First-principles data

electron-induced dipolar dissociation of gaseous Al(NH2)3 into Al(NH2)2⁺ and NH2⁻ by r2SCAN-D4//ωB97X-D3(BJ) (remark: not checked against measurements) => thermochemical threshold at 0 K 10.56 eV
the gas-phase ion-pair formation e⁻ + Zr(NMe2)(OH) → Zr(NMe2)⁺ (rearranged) + OH⁻ + e⁻ by PBE0-D3(BJ)//ωB97X-D3(BJ) (remark: not checked against measurements; a ground state's spin is unsure) => thermochemical threshold at 0 K 9.37 eV